Formula; Case; Functional; Remark; Al(film)–Ru(electrode) contacts per unit interface area [per nm²]; Length of the shortest contact between aluminum in the film and ruthenium in the electrode [Å]; Average length of interfacial contacts between Al atoms of the film and Ru atoms of the electrode [Å]; N(film)–Sr(electrode) contacts per unit interface area [per nm²]; Length of the shortest contact between nitrogen in the film and strontium in the electrode [Å]; Average length of interfacial contacts between N atoms of the film and Sr atoms of the electrode [Å]
short-circuited SrRuO3(001)/wurtzite Al0.67Sc0.33N(0001)/SrRuO3(001) capacitor with RuO2-terminated electrodes; 8 cation planes thick, ordered alloy with zigzag chains of the rarer cation, cubic perovskite SrRuO3 strained to fit the film, single domain, at the interface that the polarization points away from; r2SCAN+rVV10; "not checked against measurements; the electrode is strained by up to 6.2%; an electrode reconstructed; an interface reacted"; 4.8; 2.88; 3.03; 3.6; 2.88; 2.97